Computed values

Formula; Symmetry; Method; Remark; Density of states within about 0.2 eV of the Fermi level [states/eV per atom]
HfCo3B2; P6/mmm; PBE; doubtful; 0.412